Calculated properties

Formula  Space group  System  Method  Remark  Result
Mo(C₂H₄)Cl₃/Mo(110)  -  -  rev-vdW-DF2  this method missed its lab check  E_f (vs. Mo(s), CH₄(g), HCl(g), H₂(g)) -3.80 eV
Os_Pt in free-standing monolayer 1T-PtSe₂  -  -  r2SCAN+rVV10+SOC  such values missed their lab check  (1+/0) defect level above the top of the valence band -0.14 eV; donor ionization energy (1+/0) 1.53 eV; vacuum-referenced (+1/0) charge transition level -5.89 eV; acceptor ionization energy (0/1-) 0.93 eV; (0/1-) defect level below the bottom of the conduction band 0.46 eV; vacuum-referenced (0/-1) charge transition level -4.82 eV
reaction Ru(tmm)(CO)3* → Ru(CH2C(CH)CH2)(CO)3* + H* on Ru(10-15)  -  tmm: trimethylenemethane  rev-vdW-DF2  this method puts whole depositions too far uphill  energy of reaction with all species adsorbed separately -0.66 eV
H₂SO₄-aided aqueous reaction of water with the SiO₂ model cluster Si(OSiH₃)₂(OH)-OSiH₃ that breaks the Si–O bond  -  associative alternative to the most favorable pathway found, 1 M etchant as a preformed complex, 3 added explicit waters  LC-ωPBE-D3(BJ)/SMD//B3LYP-D4  this method missed its lab check  free energy of activation ΔG_act (25 °C, max. rise from reactants or any prior minimum) 77.7 kJ/mol
reaction SiH3OC(CH3)(CHC(CH3)(O))* → SiH2OC(CH3)(CHC(CH3)(O))* + H* on Sc/Si-terminated ScSi(010) (axes c < a < b)  -  -  RPBE//rev-vdW-DF2  the program warned about an electronic state; a lower, chelated state may have been missed; it probably has a faster way to split  forward barrier Ea,fwd, referenced to the adsorbed reactant 0.50 eV
pyridine adsorbed on hydroxylated monoclinic HfO2(-111), with 2.3 terminal OH, 2.3 bridging OH and 2.3 H2O per nm²  -  coverage 0.76 per nm², intact  r2SCAN+rVV10  -  total Bader charge summed over the adsorbate atoms, net of nuclear charge 0.06 e; VL shift upon adsorption -0.86 eV
a free-standing (010) film of 6 cation layers cut from antipolar orthorhombic (Pbca) ZrO2  -  indexed on a 10.1 × 5.3 × 5.1 Å cell, with 5 H2O taken up on each face per 51 Å² cell  r2SCAN+rVV10  not checked against measurements  surface excess stress parallel to the cell edge of length 5.08 Å (positive values indicate tension) -2.15 N/m; transverse surface stress (90° to the 5.08 Å cell axis, tensile > 0) -0.30 N/m; absolute shear surface stress along the 5.08 Å lattice vector 0.05 N/m
HfO₂ in the tetragonal P42/nmc structure with Pb replacing 3.12% of the cations, charge-balanced by vacancies on 1.56% of the O sites  -  no applied stress, one SQS realization with cell contents Hf₃₁PbO₆₃  DFT-PBEsol  not checked against measurements; the tetragonal cell is distorted, and is tetragonal only on average  mean high-frequency relative permittivity 5.22
non-crystalline In–Ga–Zn oxide with [In]:[Ga]:[Zn] = 1:1:2  -  O atom (bonded to 1 In and 2 Zn; to 1 In and 3 Zn without the defect; 2.95 Å from the defect) at an O vacancy (charge 0; the missing O was bonded to 2 In and 1 Ga; nearest metals In at 2.0 Å, In at 2.4 Å, Ga at 2.6 Å, Zn at 3.1 Å and In at 3.8 Å)  HSE06 on r2SCAN geometries  such values missed their lab check; a learned potential made the glass  C_Q(¹⁷O) 4.28 MHz
NH₂/NH-terminated a-Si₃N₄ (4.3 NH₂ nm⁻², 4.3 NH nm⁻²)  -  C atom (bonded to 3 H and Al; one of 2 alike) of intact adsorbed AlMe2(OiPr), adsorbed at a surface density of 0.86 × 10¹⁴ per cm²  r2SCAN on r2SCAN+rVV10 geometries  one small patch, and a learned potential made the glass; the surface is metastable, as it has a lower form  atoms-in-molecules (AIM) charge on C in the ground state -0.66 e; q_Bader(C) with the core hole (hole charge included) -1.33 e; increase in the adsorbate's Bader electron population with the core hole (an overestimate of the charge transfer) 0.08; range of initial-state C 1s core-level shifts among like atoms (max − min) 0.16 eV
Si0.5Ge0.5(100)-(2×1), with one H on each dimer atom, after replacing 4.9 H per nm² by Cl  -  1.23 nm² cell  r2SCAN+rVV10  one random arrangement of the alloy  Q_Bader (mean) of added Cl bound to 1 Si -0.76 e; mean Cl-Si bond length for added chlorine bonded to 1 Si 2.059 Å
Na₂In  C222₁  DFT-r2SCAN optimised structure, a0 < c0 < b0  DFT-r2SCAN  its Fermi surface is small, so slight doping could change this greatly  ρ₀λ product along a (constant mean free path approximation) 294 ×10⁻¹⁶ Ω m²; resistivity–mean free path product for transport along b, constant-λ approximation 387 ×10⁻¹⁶ Ω m²; resistivity–mean free path product for transport along c, constant-λ approximation 264 ×10⁻¹⁶ Ω m²; resistivity-mean free path product ρλ in the constant-λ approximation (from the orientationally averaged conductivity) 307 ×10⁻¹⁶ Ω m²
a-InZnO (In:Zn = 1:5)  -  Zn atom (neighbours O at 1.92, 1.96, 2.05 and 2.11 Å; H at 2.23 Å; nearest metal Zn at 2.97 Å; 2.23 Å from the defect) at interstitial H (charge 0; as H on metal; nearest metals Zn at 1.7 Å, Zn at 2.2 Å, Zn at 2.6 Å, In at 2.6 Å and Zn at 2.6 Å)  HSE06 on r2SCAN geometries  a learned potential made the glass; the isotropic part lacks core polarization; this form is never the stable one in HSE06  Fermi contact term a_iso for ⁶⁷Zn -19.4 MHz; principal value of A(⁶⁷Zn) with the smallest magnitude -18.3 MHz; ⁶⁷Zn hyperfine principal value (intermediate in magnitude) -18.8 MHz; ⁶⁷Zn hyperfine principal value (largest in magnitude) -21.1 MHz
a-GaZnO (Ga:Zn = 1:2)  -  Ga atom (neighbours O at 1.84, 1.85 and 1.91 Å; nearest metal Ga at 2.96 Å; 1.61 Å from the defect) with the most spin in its sphere at an O vacancy (charge +1; the missing O was bonded to 1 Ga and 3 Zn; nearest metals Ga at 1.6 Å, Zn at 2.3 Å, Zn at 2.4 Å, Zn at 2.5 Å and Ga at 3.5 Å)  DFT-r2SCAN  a learned potential made the glass; this form is never the stable one in HSE06  atomic s spin population ρs in the PAW sphere 0.095 electrons; np↑ − np↓ within the atomic PAW sphere 0.107 electrons; net spin of d character in the atom's projector augmented-wave sphere 0.007 electrons
pseudomorphically strained W thin film on an adsorbate-free TiC(100) substrate  -  -  DFT-PBEsol  the same calculation in r2SCAN+rVV10 missed its lab check on wetting  energy cost per film atom of growing monolayer 1 from strain-free bulk metal (negative when wetting is favoured) 1.65 eV; incremental formation energy per atom of layer 2 vs. unstrained bulk metal -0.08 eV; incremental formation energy per atom of layer 3 vs. unstrained bulk metal 0.36 eV; formation energy of the first monolayer per unit area, from the bulk metal and the bare substrate 2.83 J/m^2; −E_ads per atom for the first monolayer, relative to free atoms (positive = bound) 7.49 eV
an extra Rh atom in amorphous MoN  -  relaxed from the largest voids, mean over sites  DFT-r2SCAN  not checked against measurements; a learned potential made the glass; the glass settled further at some sites  E_sol (ref. bulk Rh) 0.82 eV
Al5 cluster adsorbed on monolayer WSe₂  -  lowest-energy non-flat-lying structure  r2SCAN+rVV10  the program warned about an electronic state  shortest Al-Al internuclear distance in the cluster 2.54 Å; d_min to surface Se 2.61 Å; total Bader charge of the cluster 0.77 e; μ_spin(cluster), Hirshfeld 0.5 μ_B; adhesion energy of the cluster to the support, without cluster relaxation energy (positive = attractive) 1.44 eV
PH₃ on unpassivated, bare Cu(111)  -  1.14 intact molecules per nm²  RPBE  -  shortest P(adsorbate)-Cu(surface) bond length 2.29 Å
the reaction NO* → N* + O* on Mo/Si-terminated tetragonal MoSi2(110)  -  -  harmonic transition-state theory on optB88-vdW//rev-vdW-DF2  the same calculation in rev-vdW-DF2 missed its lab check on barriers  log10 of the rate constant of the forward reaction in s⁻¹ at 200 °C 13.0; log10 of the rate constant of the forward reaction in s⁻¹ at 300 °C 13.1; log10 of the rate constant of the forward reaction in s⁻¹ at 400 °C 13.1; log10(k_rev/s⁻¹) at 300 °C, per site at unit coverages -10.4
a-SiCN:H with 39 at.% H (modeled as Si₃₆N₂₂C₂₈H₅₄)  -  reaction Si-H + H2O → Si-OH + H2 of one molecule with one Si-H bond, at a representative 1.5 Å Si–H bond, with the attacked Si coordinated by 1 H, 1 N and 2 C, and the leaving H by 1 Si  rev-vdW-DF2 on r2SCAN+rVV10 geometries  not checked against measurements; the glass is a bond-switching model  relative energy ΔE of the reactant complex (free gas + empty glass = 0) -0.43 eV
bare W(110)  -  triethylaluminium adsorbed on a full inhibitor layer of (dimethylamino)trimethylsilane (bound by SiMe3(NMe2) → SiC5H14N* + ½ H2; 2.0 per nm²), less one molecule per cell,, 1.48 nm² cell  r2SCAN+rVV10  not checked against measurements  adsorption energy for molecular (undissociated) adsorption, negative if favorable -2.61 eV
4H-SiC  P63mc  interstitial C next to interstitial H, 4H polytype, charge 0, spin 1/2, about Cs symmetry, nucleus: Si with 4 C at 1.81 to 1.89 Å, 2.59 Å from the atom with the most spin, mean of 2 alike  DD-PBE0 on HSE06 geometries  the isotropic part lacks core polarization  ²⁹Si isotropic hf coupling (Axx + Ayy + Azz)/3 -85.7 MHz; axial spin-dipolar term b of the ²⁹Si A-tensor (A∥ = a_iso + 2b) -7.15 MHz
extra H atom at an interstitial site near the amorphous Al₂O₃/amorphous SiO₂ interface  -  amorphous SiO₂ layer, 3.6 Å away from interface 2, bonded to 1 oxygen when the charge is +1 and to 1 silicon when it is -1  TASK  one site in one model; a metastable level in HSE06; a lower state of another sort isn't counted; the same calculation in HSE06 missed its lab check  (+1/0) charge transition level above the a-Al₂O₃ VBM 3.94 eV; (0/-1) charge transition level above the a-Al₂O₃ VBM 2.66 eV
a-InGaZnO₄ (cooling rate 3 K/ps)  -  O atom (bonded to 2 In and 2 Zn; 4.00 Å from the defect) at an O vacancy holding two H (charge +2; as one H on metal and a hydroxyl; the missing O was bonded to 3 Ga; nearest metals Ga at 1.6 Å, Ga at 2.1 Å, Ga at 2.7 Å, Ga at 2.9 Å and In at 3.4 Å)  DFT-r2SCAN  not checked against measurements; a learned potential made the glass; includes a lasting rearrangement of the glass; without the cell's charged background, about 0.2 eV higher per unit of positive charge; with the core hole its sign may differ  initial-state ΔBE(O 1s) vs. the O mean in the defect-free film 0.39 eV; initial-state O 1s core-level binding energy shift relative to the same atom in the defect-free structure 0.24 eV
bixbyite indium(III) oxide  -  indium-site silicon neighboring oxygen-site fluorine, charge +2, on the In site with 6 O at 2.13 to 2.23 Å, atom: O with 1 Si at 1.69 Å and 2 In at 2.32 to 2.49 Å, 1.7 Å from the defect  HSE06 ΔSCF on r2SCAN geometries  such values missed their lab check  O 1s core-electron binding energy shift (ΔCEBE) relative to the pristine lattice 1.26 eV
an N vacancy near the interface of Si3N4 on Si(001)  -  0.2 Å into the amorphous Si3N4 from interface 2, at a site bonded to 3 Si  HISS  one site in one model; a metastable level in HSE06; a nearby site is lower; a lower state of another sort isn't counted; the same calculation in HSE06 missed its lab check  (+2/+1) charge transition level above the Si VBM 0.21 eV
non-crystalline In–Ga–Zn oxide with [In]:[Ga]:[Zn] = 5:1:3  -  H atom (of a hydroxyl; nearest O at 1.000 and 1.63 Å; its O has In at 2.21 Å (which has 6 O), In at 2.25 Å (5 O), In at 2.37 Å (6 O)) at interstitial H (charge +1; as a hydroxyl; nearest metals Zn at 2.3 Å, In at 2.6 Å, In at 2.7 Å, In at 2.8 Å and In at 2.9 Å)  HSE06 on r2SCAN geometries  such values missed their lab check, which had only other elements; a learned potential made the glass  ²H quadrupolar coupling constant (C_Q) 0.193 MHz; asymmetry parameter of the nuclear quadrupole interaction 0.05
dimolybdenum nitride  I4₁/amd  random distribution of molybdenum vacancies, 12.0 defects per 100 lattice sites, i.e. 18% of the Mo sublattice, static lattice, directionally averaged  PBEsol + Kubo-Greenwood  not checked against measurements; the perfect host distorts too; even the perfect host changes shape in PBEsol, so it may not keep this structure  ρ_res 171 micro-ohm cm; ratio of residual resistivity ρ0 to defect content 14 μΩ cm per % of sites
CaBe₂Ge₂  P4/nmm  structure optimized with r2SCAN  LAK  -  G/A (ballistic) across (001) 0.118 ×10¹⁵ S/m²; G/A (ballistic) across (100) 0.456 ×10¹⁵ S/m²; G/A (ballistic) across (110) 0.407 ×10¹⁵ S/m²; G/A (ballistic) across (101) 0.423 ×10¹⁵ S/m²; G/A (ballistic) across (111) 0.393 ×10¹⁵ S/m²
individual V atom on a free-standing 1H-WSe₂ membrane with a single-atom W vacancy  -  at its energetically most favourable site  r2SCAN+rVV10  -  Δz from the sheet mid-plane (positive upward) 0.00 Å; Bader partial charge of vanadium 1.32 e; Hirshfeld spin moment of V 0.38 μ_B; total spin moment M_tot 1 μ_B; closest V–Se distance 2.47 Å; closest V–W distance 3.26 Å
CH₃N(CH₂)CH₃(a) → CH₃N(CH₂)CH₂(a) + H(a) on the Al-terminated (100) face of RuAl  -  -  RPBE//rev-vdW-DF2  -  forward barrier Ea,fwd, referenced to the adsorbed reactant 1.47 eV
Sn-doped InGaZnO₄ (R3m, 4% of Ga sites, 4.9×10²⁰ cm⁻³)  -  Ga/Zn layer-ordered crystal, periodic neutral dopants, pristine r2SCAN cell, no SOC  DFT-r2SCAN  the same calculation in HSE06 missed its lab check  Burstein–Moss shift of the undoped host at the same electron concentration in the rigid-band approximation 0.794 eV; optical mass for the same number of electrons added to the frozen bands of the undoped host 0.354 m₀; unscreened plasma energy of the undoped host in the rigid-band approximation at the same electron concentration 1.38 eV